Calculated properties

At the r2SCAN level, Mn<sub>2</sub>Se<sub>3</sub> (space group R-3) shows a net magnetization of 0.00 μB/atom.

At the r2SCAN level, Mg<sub>3</sub>Fe<sub>2</sub>Ce (space group P6/mmm) shows a net magnetization of 0.24 μB/atom.

According to PBEsol, Cu<sub>2</sub>Au<sub>8</sub>Mn (space group C2/m) (biaxial ε<sub>∥</sub> = -0.75%, (100) plane) has a net magnetization of 0.37 μB/atom.

According to r2SCAN, Fe<sub>2</sub>Sr<sub>2</sub>O<sub>5</sub> (space group Pbcm) (+1.6% uniaxial deformation along [010]) has a net magnetization of 1.08 μB/atom.

At the HSE06 level, Pt<sub>2</sub>Co<sub>9</sub>Fe (space group P3m1) (biaxial ε<sub>∥</sub> = +3%, (11-20) plane) (remark: doubtful: the cells may be in different spin or electronic states, so their differences needn't come from the stated change) shows a net magnetization of 1.82 μB/atom.

According to PBEsol, W<sub>2</sub>ZnNd<sub>2</sub>Pb<sub>2</sub>O<sub>12</sub> (space group R-3) has a net magnetization of 0.32 μB/atom.

According to r2SCAN+rVV10, Co<sub>5</sub>Ru<sub>2</sub> (space group R-3m) has a net magnetization of 1.43 μB/atom.

According to LDA, Co<sub>3</sub>Ti<sub>5</sub> (space group P4/mmm) (pressurized to 6 GPa) (remark: doubtful: the result may owe much to the strain of another method's geometry) has a net magnetization of 0.02 μB/atom.